First-principles data

| crystal | symmetry | case | functional | surface energy γ [J/m2] |
|---|---|---|---|---|
| TaCoNiAl | F-43m | (110) surface, 4.2 Å film | EAM (force field) | 1.49 |